DFT results

formula	symmetry	theory	result
C6H16O4SSn	P-1	r²SCAN+rVV10	field gradient Vzz (Sn) -53.2 ×10²¹ V/m²; field gradient's asymmetry (Sn) 0.16; field gradient Vzz (S) -3.95 ×10²¹ V/m²; field gradient's asymmetry (S) 0.79; quadrupole coupling size (S) 6.63 MHz; highest NQR line (S) 3.64 MHz
Al5Rh6Zr	Cmmm	r²SCAN	interband ε2 (3 eV) 14; interband ε2 (5 eV) 9.1
C2H7Cl2MnNO2	C2/c	r²SCAN+U+rVV10	largest spin moment within a sphere 4.21 μB; best other order less best altermagnet 0.0 meV per magnetic atom
Rb3Sc3ZrSe8	R-3m	r²SCAN+rVV10	mean Bader basin volume (Rb) 27.8 Å³; mean Bader basin volume (Sc) 10.8 Å³; mean Bader basin volume (Zr) 13.5 Å³; mean Bader basin volume (Se) 35.7 Å³
Mg14MnAl	Amm2	r²SCAN	magnetisation 0.13 T; spin polarisation at Fermi level -11 %
Bi2YK3S6	C2/m	r²SCAN+rVV10	hole mass (along b) 0.70 m_e; hole mass (along a) 0.73 m_e
PdAu2Zn6	C2/m	r²SCAN	bulk modulus 128 GPa
NbBaF7	P2_1/m	r²SCAN	mean Bader basin volume (Ba) 23.4 Å³; mean Bader basin volume (Nb) 8.5 Å³; mean Bader basin volume (F) 14.1 Å³